At the r2SCAN with half a core hole level, an O atom (neighbours Zn at 1.88 Å (which has 3 O), Zn at 1.93 Å (4 O), In at 2.01 Å (4 O); 3.39 Å from the defect) at an O vacancy (charge +2; the missing O was bonded to 2 In and 1 Zn; nearest metals Zn at 2.8 Å, In at 2.9 Å, Zn at 3.2 Å, In at 3.3 Å and Ga at 3.6 Å) in low-density amorphous InGaZnO4 (5.53 g/cm³) (1 eV broadening applied, energy calibrant: measured ZnO peak) (remark: not checked against measurements; a learned potential made the glass) shows a peak cross-section of the O K-edge absorption (1st of 4 peaks) of 0.98 Mb, a peak cross-section of the O K-edge absorption (2nd of 4 peaks) of 0.95 Mb, a peak cross-section of the O K-edge absorption (3rd of 4 peaks) of 0.65 Mb and a peak cross-section of the O K-edge absorption (4th of 4 peaks) of 0.61 Mb.